Calculated properties

| Formula | Symmetry | Case | Theory | Remark | Result |
|---|---|---|---|---|---|
| WMo₃ReS₁₀ | Cm | - | r2SCAN+D3(BJ)-ATM | - | density of states within about 0.4 eV of the Fermi level 0.371 states/eV per atom |
| Cu₄Rh₂TiAl₅ | I4/mmm | - | MACE-MPA-0 (machine-learned potential) | - | shear modulus (Hill average) 65.14 GPa; Young's modulus (Hill average) 169.9 GPa; highest zone-centre vibration of the computed cell 313.0 cm⁻¹; Poisson's ratio (Hill average) 0.304; longitudinal speed of sound in a polycrystal 5.912 km/s; transverse speed of sound in a polycrystal 3.135 km/s |
| Pt₈In | I4/mmm | (100) surface, d_slab = 12.6 Å | r2SCAN+SOC | - | work function 5.19 eV |
| Ag2CuIn4 | C2/m | (110) surface, 4.1 Å film | r2SCAN+SOC | doubtful | density of states within about 0.2 eV of the Fermi level 0.433 states/eV per atom |
| LaYSc₂O₈ | Cm | - | r²SCAN | - | energy of formation -3.13 eV per atom |
| In₃NP₂ | I4̄m2 | Fe_In defect (next to 2 N and 2 P), substituted fraction x = 1/15 | r²SCAN | - | lattice constant a 3.951 Å; lattice constant c 16.53 Å; mean distance from the doped site to its 4 nearest neighbours 2.198 Å; change in volume per atom -1.960 % |
| Ta₅VCr₂ | I4/mmm | - | MACE-MPA-0 (machine-learned potential) | - | bulk modulus 216 GPa |
| Hf₆CN | P3̄1c | Cl_C defect, x_Cl = 25% | r2SCAN+rVV10 | - | density of states within about 0.4 eV of the Fermi level 0.557 states/eV per atom |
| In₃GaP₂As₂ | P4̄m2 | neutral Ga_As defect (site 3 of 3), 32-atom supercell | HSE | doubtful: a hybrid seldom loses a moment, so this one has probably kept a false state from its start | calculated gap between filled and empty levels 0.000 eV; net spin moment of the cell 0.000 μB; largest spin moment on one atom 0.000 μB |
| Li₂CdGe | Fm3̄m | neutral Cd_Li defect, 32-atom supercell | WC | - | density of states within about 0.4 eV of the Fermi level 0.254 states/eV per atom |
| BaYCo₄P₄ | P4/mmm | (101) surface, d_slab = 3.5 Å | GGA-PBEsol | - | work function 4.47 eV |
| cubic perovskite BaNbO₃ | - | Ti_Nb defect, x_Ti = 12.5% | GGA-PBEsol | - | density of states within about 0.4 eV of the Fermi level 0.260 states/eV per atom |
| Nb₃GaC | Cmcm | neutral V_Ga defect, 30-atom supercell | r2SCAN+SOC | - | density of states within about 0.4 eV of the Fermi level 0.508 states/eV per atom |
| NiAl₁₂ | Im3̄ | (001) surface, d_slab = 7.5 Å | MACE-MPA-0 (machine-learned potential) | - | surface energy 0.90 J/m² |
| Mo2InGaO8 | C2 | - | r²SCAN | doubtful: the cell and its end members may not have kept one structure | energy of mixing from MoInO4 and MoGaO4 in the C2/c structure 26.77 meV/atom |
| Cd₇S₂Se₃Te₂ | Cm | I_Te defect (site 1 of 2), substituted fraction x = 1/6 | BLYP | doubtful: it includes the strain energy of another functional's geometry | substitution energy 0.00 eV |